Q: What does DFT (PBEsol) give for ZrVMo (P3m1)?
A: The electron-phonon resistivity at 300 K is 39.1 micro-ohm cm.

Q: What does DFT (r2SCAN) give for tetragonal MgAgSr2 (P4/mmm) (at the lattice parameters of Sr2AgZn)?
A: The electron-phonon resistivity at 300 K is 19.5 micro-ohm cm.

Task: estimate the DFT (r2SCAN) result for trigonal Al2Ga3Lu (P-3m1).
Answer: electron-phonon resistivity at 300 K 15.0 micro-ohm cm

Q: What does DFT (r2SCAN) give for SrMgGaAl2 (Imm2)?
A: The electron-phonon resistivity at 300 K is 13.8 micro-ohm cm.